First-principles data

When a (001)-oriented TiNb2 surface (I4/mmm) (9.6 Å thick layer) is calculated with r2SCAN+SOC, the E_vac − E_F is 3.70 eV.
When Ca4GeS5 (I4) is calculated with LDA, the heat of formation is -1.94 eV atom⁻¹.
When Sr4CaAl9 (R-3m) is calculated with r²SCAN, the heat of formation is -0.29 eV atom⁻¹.
We ran PBEsol on a (010)-oriented BaSn2Te3 surface (P-1) (20.9 Å thick layer) and found that its specific surface energy is 0.32 J/m^2.
We ran r²SCAN on Hf6ZnSn2 (P-62m) and found that its mean density of states in a window of roughly ±0.2 eV centred on E_F is 0.698 states/eV per atom.
We ran GAM on a (101)-oriented V8Pt surface (I4/mmm) (8.6 Å thick layer) and found that its E_vac − E_F is 3.62 eV.
When Sr3Cu4As4 (P-3m1) is calculated with r²SCAN, the lattice parameter along the a axis is 4.172 Å and the lattice parameter c is 15.73 Å.
We ran r²SCAN on TlCrOsO6 (P312) and found that its maximum local spin moment is 2.290 Bohr magnetons.
When a (111)-oriented tricopper silicide surface (Pm-3m) (8.3 Å thick layer) is calculated with r²SCAN, the mean distance to the closest neighbouring atom is 2.508 Å, the vertical distance between the film's topmost and bottommost nuclei is 6.361 Å and the min. internuclear distance is 2.487 Å.
We ran LDA on a neutral vacant selenium site (Va_Se) in Sn2SSe2Te (C2/m) (24-site supercell, all Δμ = 0 relative to the elemental phases) and found that its E_form is 1.01 eV.
We ran r²SCAN on a scandium atom occupying a cobalt lattice site (Sc_Co) in cobalt distannide (I4/mcm) (substitution level 1/8) and found that its mean density of states in a window of roughly ±0.4 eV centred on E_F is 0.575 states/eV per atom.
We ran optB88-vdW on a neutral vacant sulfur site (Va_S) (site 1 of 4) in Cd6ZnS7 (I-4m2) (28-site supercell, all Δμ = 0 relative to the elemental phases) and found that its E_form is 2.66 eV.